r²SCAN+rVV10 predicts that a free-standing brookite TiO2 nanosheet with (010) faces and 6 cation layers (HF adsorbed on both surfaces at 2 per 47 Å² each, indexed to lattice parameters 9.2, 5.4 and 5.1 Å) (remark: not checked against measurements; these methods wrongly put other TiO2 phases below rutile) has an energy relative to the bulk rutile (P42/mnm) phase and free HF at 0 K of 22.7 meV per cation and an energy of the crystal that it was cut from relative to the bulk rutile (P42/mnm) phase of -15.8 meV per cation.